{"compound": "AuEr2", "space_group": "Pnma", "method": "r2SCAN", "density [g/cm^3]": 11.73, "decomposition energy (negative if stable) [meV/atom]": -57, "total DOS at the Fermi energy [per eV per atom]": 0.79}
{"compound": "ordered LiBr0.5Cl0.5", "space_group": "P3m1", "method": "r2SCAN", "density [g/cm^3]": 2.36, "decomposition energy (negative if stable) [meV/atom]": 8, "cohesive energy of the solid [eV atom⁻¹]": 3.34}